DFT results

crystal	symmetry	system	method	remark	result
GeBiGaSe4	-	sheet, on the lattice of GeBiSbSe4	GGA-PBE	-	average nearest-neighbour interatomic distance 2.634 Å; thickness t measured between outermost atomic centres 10.32 Å; mean distance between the gallium site and the 3 closest atoms 2.538 Å
ordered W0.5Mo0.5O3	Pm	biaxially strained by +2.4% in the (001) plane	optB88-vdW	doubtful	mh* (harmonic average over directions) 1.915 mₑ
TaSnSe4	P-3m1	-	PBE+D3(BJ)	-	ΔHf -0.53 eV/atom
ordered Sc0.6In0.4N	R-3m	-	HSE	-	computed bandgap energy 2.34 eV
Pb2TiSnO6	P4mm	-	r²SCAN	doubtful: it includes the strain energy of another functional's geometry	ΔHf -2.12 eV/atom
LiZnN	F-43m	+1.6% biaxial strain in the (110) plane	PW91	-	lowest zone-center optical phonon frequency (negative if imaginary) 283.3 cm⁻¹
Ge2CO6	C2	-	HSE06@PBE	-	computed minimum direct band gap 5.798 eV
Ge3SSeTe	P3m1	(11-20) biaxial strain, ε∥ = -2.25%, ε⊥ = 0	GLLB-SC	-	computed minimum direct band gap 0.744 eV
WTiSi2	Pmm2	-	r²SCAN	-	lattice constant a 3.067 Å; b-axis lattice constant 4.011 Å; lattice constant c 4.732 Å; ρ_calc 8.210 g/cm^3; average nearest-neighbour interatomic distance 2.604 Å; shortest center-to-vertex distance in the Ti coordination polyhedron 2.623 Å
TiHfCN	P4/mmm	+2% biaxial strain in the (001) plane, other dimensions held	PET-OMat-S (machine-learned potential)	-	E(ε) − E(0) 15.32 meV per atom; average in-plane normal stress (+ tensile, − compressive) 10.48 GPa
ordered BaHf0.5Zr0.5O3	P4/mmm	-	HSE06@PBE	-	computed minimum direct band gap 5.389 eV
TaNb2WC2	P3m1	biaxially strained by -1% in the (0001) plane	GGA-PBE	-	lattice constant a 3.086 Å; lattice constant c 19.66 Å; ρ_calc 11.77 g/cm^3; average nearest-neighbour interatomic distance 2.164 Å; shortest center-to-vertex distance in the W coordination polyhedron 2.131 Å; longest W–neighbour distance in the first coordination sphere 2.132 Å
Cu3Mg2CdSb4	P-42m	-	GGA-PBEsol	-	ρ_calc 5.816 g/cm^3; average nearest-neighbour interatomic distance 2.667 Å; lattice constant a 6.062 Å; lattice constant c 6.517 Å; mean distance between the antimony site and the 6 closest atoms 2.729 Å
Co2PdSi6	Immm	-	PW91	-	DOS near EF (about ±0.2 eV) 0.282 states/eV per atom
Nb3Ni3SnGeSi2	Pm	-	PET-OMat-S (machine-learned potential)	-	lowest zone-center optical phonon frequency (negative if imaginary) 77.28 cm⁻¹
Li4TaBiNb2O12	R3	uniaxial strain ε = -1.5% along [0001]	SevenNet-l3i5 (machine-learned potential)	-	volume 11.2 Å3/atom
CoPdSi2	P21	-	r²SCAN	-	ΔHf -0.32 eV/atom
BiCuSeO	P4/nmm	-1% biaxial strain in the (110) plane	GGA-PBEsol	-	volume 16.7 Å3/atom
NiAs-type MoN	-	-	PBE+rVV10L	-	DOS near EF (about ±0.2 eV) 0.473 states/eV per atom; average vF 6.869 10⁵ m/s
CuAu-ordered GaAs0.5P0.5	P-4m2	-	DFT-LDA	-	volume 20.7 Å3/atom
BAl2N3	P3m1	at 3 GPa	GGA-PBEsol	-	computed bandgap energy 2.96 eV
Zr4Ge3Sn	P3m1	+2.4% biaxial strain in the (0001) plane, other dimensions held	GGA-PBEsol	-	DOS near EF (about ±0.2 eV) 0.679 states/eV per atom; E(ε) − E(0) 13.79 meV per atom; average in-plane normal stress (+ tensile, − compressive) 4.271 GPa
FeGa3	P42/mnm	biaxially strained by -1.5% in the (001) plane	GGA-PBE	-	computed bandgap energy 0.44 eV
Sr2MnCoO6	Fm-3m	-	GGA-PBEsol	-	magnetic moment 0.58 μ_B/atom